Calculated properties

According to r2SCAN, InP (F-43m) with Ti on 3.12% of the In sites (6.1×10²⁰ cm⁻³) (periodic array of neutral dopants, at the undoped r2SCAN+rVV10 lattice, site symmetry -42m, no spin-orbit coupling) (remark: not checked against measurements; another form is close in energy, and other methods may prefer it) has a calculated centre of gravity of the majority-spin impurity band in the band gap above the top of the valence band of 0.77 eV, a calculated energy of the in-gap impurity band bottom in the majority-spin channel with respect to the valence band edge of 0.74 eV, a calculated upper edge of the majority-spin impurity band in the gap, measured from the valence band maximum of 0.83 eV, an occupancy of the majority-spin in-gap impurity band of 100 %, a percentage titanium character of the dopant-induced in-gap band in the majority spin channel of 77 % and a contribution of the atoms neighboring Ti to the majority-spin in-gap impurity band of 4 %. At the r2SCAN level, Si3Ge:Mn (P-4m2, [Mn] = 7.5×10²⁰ cm⁻³, 2.08% of Si sites) (ordered alloy, periodic neutral dopants, 2Si+2Ge neighbor site, undoped r2SCAN lattice parameters, site sym. mm2, w/o SOC) (remark: not checked against measurements; another form is close in energy, and other methods may prefer it; its carriers are neither clearly free nor bound; the valence band edge is ill-defined) shows a calculated centre of gravity of the majority-spin impurity band in the band gap above the top of the valence band of 0.27 eV, a calculated energy of the in-gap impurity band bottom in the majority-spin channel with respect to the valence band edge of 0.01 eV, a calculated upper edge of the majority-spin impurity band in the gap, measured from the valence band maximum of 0.64 eV, an occupancy of the majority-spin in-gap impurity band of 33 %, a percentage manganese character of the dopant-induced in-gap band in the majority spin channel of 23 % and a contribution of the atoms neighboring Mn to the majority-spin in-gap impurity band of 27 %. According to TASK on r2SCAN geometries, Ge-doped AlN (P63mc, 6.25% of Al sites substituted, 3.0×10²¹ cm⁻³) (regularly spaced neutral dopants, constrained to the pristine r2SCAN cell, no SO coupling) (remark: not checked against measurements; its carriers are neither clearly free nor bound) has a calculated centre of gravity of the majority-spin impurity band in the band gap above the top of the valence band of 4.98 eV, a calculated energy of the in-gap impurity band bottom in the majority-spin channel with respect to the valence band edge of 3.99 eV, a calculated upper edge of the majority-spin impurity band in the gap, measured from the valence band maximum of 5.53 eV, an occupancy of the majority-spin in-gap impurity band of 80 %, a percentage germanium character of the dopant-induced in-gap band in the majority spin channel of 38 % and a contribution of the atoms neighboring Ge to the majority-spin in-gap impurity band of 50 %. At the LAK on r2SCAN geometries level, Fd-3m diamond containing 1.4×10²¹ cm⁻³ of substitutional Ga (0.781% of all C sites) (regularly spaced neutral dopants, constrained to the pristine r2SCAN cell, no SO coupling) (remark: not checked against measurements; its carriers are neither clearly free nor bound; the valence band edge is ill-defined) shows a calculated centre of gravity of the majority-spin impurity band in the band gap above the top of the valence band of 0.22 eV, a calculated energy of the in-gap impurity band bottom in the majority-spin channel with respect to the valence band edge of 0.03 eV, a calculated upper edge of the majority-spin impurity band in the gap, measured from the valence band maximum of 0.50 eV, an occupancy of the majority-spin in-gap impurity band of 95 %, a percentage gallium character of the dopant-induced in-gap band in the majority spin channel of 19 % and a contribution of the atoms neighboring Ga to the majority-spin in-gap impurity band of 28 %. At the LAK on r2SCAN geometries level, InAlP2 (P-4m2) with Ge on 12.5% of the Al sites (1.4×10²¹ cm⁻³) (ordered alloy, periodic array of neutral dopants, at the undoped r2SCAN lattice, no spin-orbit coupling) (remark: not checked against measurements) shows a calculated centre of gravity of the majority-spin impurity band in the band gap above the top of the valence band of 1.77 eV, a calculated energy of the in-gap impurity band bottom in the majority-spin channel with respect to the valence band edge of 1.47 eV, a calculated upper edge of the majority-spin impurity band in the gap, measured from the valence band maximum of 1.88 eV, an occupancy of the majority-spin in-gap impurity band of 99 %, a percentage germanium character of the dopant-induced in-gap band in the majority spin channel of 29 % and a contribution of the atoms neighboring Ge to the majority-spin in-gap impurity band of 45 %.